Simulation summary

Crystal, Symmetry, Case, Method, Result, measured
HfZrC2, R-3m, -, SevenNet-l3i5 (machine-learned potential), E_f -0.9 eV atom⁻¹, -
4H-zinc sulfide, -, started as P63mc, DFT-PBEsol, minimum optical phonon frequency ω_min at the Γ point (imaginary modes negative) 55.41 cm⁻¹; mean clamped-ion dielectric constant 6.062; mean long-wavelength refractive index 2.462; Δn (ne − no) 0.013, "ZnS (phase not stated): electronic permittivity 5.13, refractive index 2.37 (mean index); ZnS (wurtzite, P63mc): size of the birefringence 0.02"
VNb2TaO10, No. 6, -1.2% uniaxial strain along [010], PET-OMat-S+D3(BJ) (machine-learned potential), volume 14 Å3/atom, -
Bi6Te5Se, P3m1, -, PBE+D3(BJ), volume 33 Å3/atom, -
Zr2Hf2C3N, No. 166, +1.2% biaxial strain in the (0001) plane, DFT-PBEsol, volume 12 Å3/atom, -
epsilon-V2LiO5, -, -, DFT-r2SCAN, magnetic moment per atom 0.1 Bohr magnetons per atom, -
NbVO4, No. 4, spins ferromagnetic, DFT (LDA), electronic density of states near the Fermi level (within about 0.4 eV) 0.475 states/eV per atom; spin polarization near the Fermi level 72.57 %; highest spin moment of any atom 1.331 μB, -
PtCu5, Cmmm, +2% uniaxial strain along [001], rev-vdW-DF2, electronic density of states near the Fermi level (within about 0.2 eV) 0.319 states/eV per atom, -
TiSi3C4, No. 156, -, DFT-HSE06, calculated minimum vertical band gap 2.303 eV, -
rhombohedral potassium niobate, -, +1% uniaxial strain along [11-20], CHGNet 0.3.0 (machine-learned potential), strain energy per atom -0.443 meV per atom; uniaxial stress σ (positive in tension) -0.059 GPa, -
marcasite-type iron diphosphide, No. 58, +3% biaxial strain in the (001) plane, DFT-PBEsol, longest Fe bond length in the first coordination shell 2.284 Å; out-of-plane strain normal to (001) -1.230 %, -
Mo2WHfN4, No. 12, +3% biaxial strain in the (001) plane, DFT-r2SCAN, longest W bond length in the first coordination shell 2.248 Å; out-of-plane strain normal to (001) -1.736 %, -